Calculated properties

At the TASK on r2SCAN geometries level, monoclinic β-Ga$_2$O$_3$ (C2/m) with 8.33% of the Ga atoms replaced by Sn (3.2×10²¹ cm⁻³) (periodic array of neutral dopants, site beside 6 O, at the undoped r2SCAN lattice, site symmetry m, no spin-orbit coupling) (remark: the same calculation in HSE06 missed its lab check) shows a BM shift (undoped host, RBA, same electron density n) of 1.821 eV, a Drude effective mass of the dopant-free host with as many conduction electrons, modelled with rigid bands of 0.597 m_e and a bare plasma energy for the same number of electrons in the rigid bands of the undoped host of 2.71 eV.
At the r2SCAN level, InGaZnO$_4$ (R3m) with [Ta_In] = 7.7×10²⁰ cm⁻³ (6.25% of all In sites) (crystal with Ga and Zn in separate layers, periodic array of neutral dopants, at the undoped r2SCAN lattice, no spin-orbit coupling) (remark: the same calculation in HSE06 missed its lab check) shows a BM shift (undoped host, RBA, same electron density n) of 1.439 eV, a Drude effective mass of the dopant-free host with as many conduction electrons, modelled with rigid bands of 0.498 m_e and a bare plasma energy for the same number of electrons in the rigid bands of the undoped host of 2.06 eV.
At the TASK on r2SCAN geometries level, In2O3 (Ia-3) with Si on 3.12% of the In sites (9.5×10²⁰ cm⁻³) (periodic array of neutral dopants, site beside 6 O, at the undoped r2SCAN lattice, site symmetry -3, no spin-orbit coupling) (remark: the same calculation in HSE06 missed its lab check; another form is close in energy, and other methods may prefer it) shows a BM shift (undoped host, RBA, same electron density n) of 1.128 eV, a Drude effective mass of the dopant-free host with as many conduction electrons, modelled with rigid bands of 0.397 m_e and a bare plasma energy for the same number of electrons in the rigid bands of the undoped host of 1.82 eV.
At the HSE06 on r2SCAN geometries level, GaAs (F-43m) with S replacing 3.7% of the As atoms (8.1×10²⁰ cm⁻³) (periodic array of neutral dopants, at the undoped r2SCAN lattice, no spin-orbit coupling) (remark: this method missed its lab check) shows a BM shift (undoped host, RBA, same electron density n) of 0.811 eV, a Drude effective mass of the dopant-free host with as many conduction electrons, modelled with rigid bands of 0.204 m_e and a bare plasma energy for the same number of electrons in the rigid bands of the undoped host of 2.34 eV.
According to LAK on r2SCAN geometries, GaN (P63mc) with Mg on 6.25% of the Ga sites (2.7×10²¹ cm⁻³) (periodic array of neutral dopants, at the undoped r2SCAN lattice, no spin-orbit coupling) (remark: the same calculation in HSE06 missed its lab check) has a shift of the absorption onset to higher energy on adding as many holes to the rigid bands of the undoped host of 0.480 eV, a hole optical mass from rigid-band filling of the pure host to the same carrier concentration of 1.45 m_e and an unscreened plasmon energy of the undoped host at matched hole density in the rigid-band approximation (RBA) of 1.61 eV.
At the HSE06 on r2SCAN geometries level, InAs (F-43m) at 6.25% Cd occupancy of the In site (1.1×10²¹ Cd atoms per cm³) (periodic array of neutral dopants, at the undoped r2SCAN+rVV10 lattice, no spin-orbit coupling) (remark: this method missed its lab check) shows an absorption-edge blueshift of 0.574 eV, a hole optical effective mass of 0.477 m_e and an unscreened plasma frequency of 1.79 eV.
According to TASK on r2SCAN geometries, Bi-doped Ge (Fd-3m, 6.8×10²⁰ cm⁻³, 1.56 at.% substitutional Bi) (periodic array of neutral dopants, at the undoped r2SCAN lattice, no spin-orbit coupling, conduction band edge taken at L) (remark: the same calculation in HSE06 missed its lab check; the sampled k-points may miss some valleys) has an increase in the optical gap ΔE$_g$,opt (undoped host, equal electron density in jellium) of 0.530 eV, an optical effective mass for the same electron doping modelled by a uniform neutralising background instead of dopants of 0.166 m_e and an unscreened Drude plasma energy with the dopants replaced by jellium at the same free-electron density of 2.38 eV.
According to TASK on r2SCAN geometries, InP (F-43m) with Te replacing 1.56% of the P atoms (3.1×10²⁰ cm⁻³) (periodic array of neutral dopants, at the undoped r2SCAN+rVV10 lattice, no spin-orbit coupling) (remark: the same calculation in HSE06 missed its lab check) has a BM shift (undoped host, RBA, same electron density n) of 0.712 eV, a Drude effective mass of the dopant-free host with as many conduction electrons, modelled with rigid bands of 0.267 m_e and a bare plasma energy for the same number of electrons in the rigid bands of the undoped host of 1.26 eV.
At the r2SCAN level, GaN (P63mc) with Zn on 2.78% of the Ga sites (1.2×10²¹ cm⁻³) (periodic array of neutral dopants, at the undoped r2SCAN lattice, no spin-orbit coupling) (remark: the same calculation in HSE06 missed its lab check) shows a shift of the absorption onset to higher energy on adding as many holes to the rigid bands of the undoped host of 0.284 eV, a hole optical mass from rigid-band filling of the pure host to the same carrier concentration of 1.45 m_e and an unscreened plasmon energy of the undoped host at matched hole density in the rigid-band approximation (RBA) of 1.08 eV.
According to TASK on r2SCAN geometries, heavily zirconium-doped In$_2$O$_3$ (Ia-3) with 6.25% indium-site substitution (1.9×10²¹ cm⁻³) (periodic array of neutral dopants, site beside 6 O, at the undoped r2SCAN lattice, site symmetry 2, no spin-orbit coupling) (remark: the same calculation in HSE06 missed its lab check; another form is close in energy, and other methods may prefer it) has a BM shift (undoped host, RBA, same electron density n) of 1.623 eV, a Drude effective mass of the dopant-free host with as many conduction electrons, modelled with rigid bands of 0.461 m_e and a bare plasma energy for the same number of electrons in the rigid bands of the undoped host of 2.39 eV.
At the TASK on r2SCAN geometries level, GaAs (F-43m) with Sn replacing 1.56% of the Ga atoms (3.4×10²⁰ cm⁻³) (periodic array of neutral dopants, at the undoped r2SCAN lattice, no spin-orbit coupling) (remark: the same calculation in HSE06 missed its lab check) shows a BM shift (undoped host, RBA, same electron density n) of 0.592 eV, a Drude effective mass of the dopant-free host with as many conduction electrons, modelled with rigid bands of 0.189 m_e and a bare plasma energy for the same number of electrons in the rigid bands of the undoped host of 1.58 eV.
At the HSE06 on r2SCAN geometries level, Tl-doped Ge (Fd-3m, 6.8×10²⁰ cm⁻³, 1.56 at.% substitutional Tl) (periodic array of neutral dopants, at the undoped r2SCAN lattice, no spin-orbit coupling, conduction band edge taken at L) (remark: this method missed its lab check) shows an absorption-edge upshift ΔE (undoped host + jellium, same hole concentration p) of 0.588 eV, a Drude effective mass of the pure host with as many valence-band holes on a homogeneous negative background of 0.289 m_e and a ħω_p (unscreened, undoped host with jellium background, equal hole density) of 1.80 eV.
According to r2SCAN, Ge (Fd-3m) with Al on 0.463% of the Ge sites (2.0×10²⁰ cm⁻³) (periodic array of neutral dopants, at the undoped r2SCAN lattice, no spin-orbit coupling, conduction band edge taken at L) (remark: the same calculation in HSE06 missed its lab check) has an absorption-edge upshift ΔE (undoped host + jellium, same hole concentration p) of 0.348 eV, a Drude effective mass of the pure host with as many valence-band holes on a homogeneous negative background of 0.260 m_e and a ħω_p (unscreened, undoped host with jellium background, equal hole density) of 1.04 eV.
At the TASK on r2SCAN geometries level, heavily doped InGaZnO$_4$ (R3m) in which 1.4×10²¹ cerium atoms per cm³ replace 11.1% of the gallium atoms (crystal with Ga and Zn in separate layers, periodic array of neutral dopants, at the undoped r2SCAN lattice, no spin-orbit coupling) (remark: the same calculation in HSE06 missed its lab check; dopant states pin the Fermi level, so the carrier count is an estimate) shows a BM shift (undoped host, RBA, same electron density n) of 0.494 eV, a Drude effective mass of the dopant-free host with as many conduction electrons, modelled with rigid bands of 0.338 m_e and a bare plasma energy for the same number of electrons in the rigid bands of the undoped host of 1.03 eV.
According to r2SCAN, GaAs (F-43m) at 6.25% S occupancy of the As site (1.4×10²¹ S atoms per cm³) (periodic array of neutral dopants, at the undoped r2SCAN lattice, no spin-orbit coupling) (remark: the same calculation in HSE06 missed its lab check; the sampled k-points may miss some valleys) has an increase in the optical gap ΔE$_g$,opt (undoped host, equal electron density in jellium) of 0.943 eV, an optical effective mass for the same electron doping modelled by a uniform neutralising background instead of dopants of 0.233 m_e and an unscreened Drude plasma energy with the dopants replaced by jellium at the same free-electron density of 2.85 eV.
According to r2SCAN, InP (F-43m) with Si on 3.7% of the In sites (7.3×10²⁰ cm⁻³) (periodic array of neutral dopants, at the undoped r2SCAN+rVV10 lattice, no spin-orbit coupling) (remark: the same calculation in HSE06 missed its lab check; the sampled k-points may miss some valleys) has an increase in the optical gap ΔE$_g$,opt (undoped host, equal electron density in jellium) of 1.021 eV, an optical effective mass for the same electron doping modelled by a uniform neutralising background instead of dopants of 0.276 m_e and an unscreened Drude plasma energy with the dopants replaced by jellium at the same free-electron density of 1.91 eV.
According to r2SCAN, B-doped Ge (Fd-3m, 2.0×10²⁰ cm⁻³, 0.463 at.% substitutional B) (periodic array of neutral dopants, at the undoped r2SCAN lattice, no spin-orbit coupling, conduction band edge taken at L) (remark: the same calculation in HSE06 missed its lab check) has an absorption-edge upshift ΔE (undoped host + jellium, same hole concentration p) of 0.348 eV, a Drude effective mass of the pure host with as many valence-band holes on a homogeneous negative background of 0.260 m_e and a ħω_p (unscreened, undoped host with jellium background, equal hole density) of 1.04 eV.
At the TASK on r2SCAN geometries level, P6_3mc ZnO with a substitutional Al_Zn concentration of 8.8×10²⁰ cm⁻³ (2.08% of Zn sites) (periodic array of neutral dopants, at the undoped r2SCAN lattice, no spin-orbit coupling) (remark: the same calculation in HSE06 missed its lab check) shows a BM shift (undoped host, RBA, same electron density n) of 1.097 eV, a Drude effective mass of the dopant-free host with as many conduction electrons, modelled with rigid bands of 0.432 m_e and a bare plasma energy for the same number of electrons in the rigid bands of the undoped host of 1.68 eV.
At the LAK on r2SCAN geometries level, InP (F-43m) at 6.25% Te occupancy of the P site (1.2×10²¹ Te atoms per cm³) (periodic array of neutral dopants, at the undoped r2SCAN+rVV10 lattice, no spin-orbit coupling) (remark: the same calculation in HSE06 missed its lab check) shows a BM shift (undoped host, RBA, same electron density n) of 1.008 eV, a Drude effective mass of the dopant-free host with as many conduction electrons, modelled with rigid bands of 0.326 m_e and a bare plasma energy for the same number of electrons in the rigid bands of the undoped host of 2.28 eV.
According to LAK on r2SCAN geometries, Y-substituted ZnO (P63mc, Zn-site dopant fraction 2.78%, dopant concentration 1.2×10²¹ cm⁻³) (periodic array of neutral dopants, at the undoped r2SCAN lattice, no spin-orbit coupling) (remark: the same calculation in HSE06 missed its lab check) has a BM shift (undoped host, RBA, same electron density n) of 1.319 eV, a Drude effective mass of the dopant-free host with as many conduction electrons, modelled with rigid bands of 0.469 m_e and a bare plasma energy for the same number of electrons in the rigid bands of the undoped host of 1.86 eV.
According to TASK on r2SCAN geometries, β-Ga$_2$O$_3$:Si (C2/m, [Si] = 9.5×10²⁰ cm⁻³, on 2.5% of Ga sites) (periodic array of neutral dopants, site beside 4 O, at the undoped r2SCAN lattice, no spin-orbit coupling) (remark: the same calculation in HSE06 missed its lab check) has a BM shift (undoped host, RBA, same electron density n) of 0.982 eV, a Drude effective mass of the dopant-free host with as many conduction electrons, modelled with rigid bands of 0.438 m_e and a bare plasma energy for the same number of electrons in the rigid bands of the undoped host of 1.73 eV.
According to TASK on r2SCAN geometries, GaN (P63mc) with Be on 2.78% of the Ga sites (1.2×10²¹ cm⁻³) (periodic array of neutral dopants, at the undoped r2SCAN lattice, no spin-orbit coupling) (remark: the same calculation in HSE06 missed its lab check) has an absorption-edge blueshift of 0.278 eV, a hole optical effective mass of 1.43 m_e and an unscreened plasma frequency of 1.09 eV.
According to LAK on r2SCAN geometries, heavily doped InGaZnO$_4$ (R3m) in which 3.1×10²¹ hafnium atoms per cm³ replace 25% of the gallium atoms (crystal with Ga and Zn in separate layers, periodic array of neutral dopants, at the undoped r2SCAN lattice, no spin-orbit coupling) (remark: the same calculation in HSE06 missed its lab check) has a BM shift (undoped host, RBA, same electron density n) of 1.960 eV, a Drude effective mass of the dopant-free host with as many conduction electrons, modelled with rigid bands of 0.646 m_e and a bare plasma energy for the same number of electrons in the rigid bands of the undoped host of 2.56 eV.
At the LAK on r2SCAN geometries level, InGaZnO$_4$ (R3m) with [Hf_Ga] = 7.7×10²⁰ cm⁻³ (6.25% of all Ga sites) (crystal with Ga and Zn in separate layers, periodic array of neutral dopants, at the undoped r2SCAN lattice, no spin-orbit coupling) (remark: the same calculation in HSE06 missed its lab check) shows a BM shift (undoped host, RBA, same electron density n) of 0.979 eV, a Drude effective mass of the dopant-free host with as many conduction electrons, modelled with rigid bands of 0.394 m_e and a bare plasma energy for the same number of electrons in the rigid bands of the undoped host of 1.64 eV.